First-principles data

compound & space group & case & functional & remark & substitutional energy [eV] \\
\hline
Ga$_{5}$AlSb$_{6}$ & #25 & substitutional Sn on the Ga site (site 2 of 3), 1 in 10 & r2SCAN & doubtful & 1.05 \\
AuCuIn$_{2}$Te$_{4}$ & #82 & substitutional Pt on the Au site, 1 in 5 & PET-MAD-S 1.6+D3(BJ) (machine-learned potential) & - & 0.33 \\
zinc-blende InP & F-43m & Na substituting for In, 1 in 16 & r²SCAN-L & doubtful: it includes the strain energy of another functional's geometry & 2.24 \\
Sr$_{2}$Rh$_{2}$Ga$_{3}$ & #12 & substitutional Co on the Rh site, 1 in 8 & r2SCAN & doubtful: the cells may differ in a second way, such as a distortion that only some of them made, so their differences needn't come from the stated change & 1.61 \\
HfPd$_{3}$Ga$_{2}$ & #164 & substitutional Li on the Pd site (next to 7 Ga, 1 Hf and 6 Pd), 1 in 18 & PET-MAD-S 1.6 (machine-learned potential) & - & 0.33 \\
lithium azide & #166 & substitutional C on the N site (1-fold site), 1 in 24 & PBEsol & - & 2.93 \\
HfTiGe & P4/nmm & Nb substituting for Hf, 1 in 8 & r²SCAN+SOC & - & 0.52 \\
Ba2IrO4 & I4/mmm & K substituting for Ba, 1 in 10 & HSE06 & - & 3.31 \\
stannite Cu$_{2}$HgSnSe$_{4}$ & - & substitutional Pd on the Sn site, 1 in 5 & optB88-vdW & doubtful: it includes the strain energy of another functional's geometry & 1.60 \\
Mg$_{3}$RhPd$_{2}$Ga$_{3}$ & #189 & substitutional Li on the Mg site, 1 in 9 & PBEsol & - & 0.22 \\
tungsten dioxide & #225 & substitutional In on the W site, 1 in 8 & PBEsol & - & -1.79 \\
chalcopyrite cadmium silicon arsenide & - & substitutional Ga on the Cd site, 1 in 10 & HSE06 & doubtful: it includes the strain energy of another functional's geometry & 1.04 \\
Cd$_{2}$GeAs$_{4}$ & #62 & substitutional Sb on the Ge site, 1 in 4 & HSE06 & doubtful: it includes the strain energy of another functional's geometry & 1.03 \\
Ag$_{3}$SiF$_{7}$ & #8 & substitutional Pb on the Ag site (3-fold site), 1 in 9 & PBEsol & - & -1.76 \\
In$_{3}$Ga$_{3}$SSe$_{5}$ & - & substitutional Zn on the Ga site (next to 1 In, 2 S and 1 Se) in a sheet, 1 in 9 & HSE06 & doubtful: it includes the strain energy of another functional's geometry & 0.75 \\
Hf$_{4}$InSn & #124 & substitutional Nb on the Hf site, 1 in 16 & r2SCAN & - & 0.36 \\